DFT results

## B3H12RbSr [Pna2_1]
r2SCAN meta-GGA results
αe: 6.36
mean longitudinal optical phonon energy: 27 meV

## BN3Sr3 [P4/mmm]
r2SCAN meta-GGA results
αe: 1.50
polaronic binding energy of a conduction electron: 74 meV
electron polaron mass: 0.43 m₀
hole polaron coupling constant (Froehlich alpha): 2.34
Eb (hole polaron): 118 meV
effective mass of the hole polaron: 1.8 m₀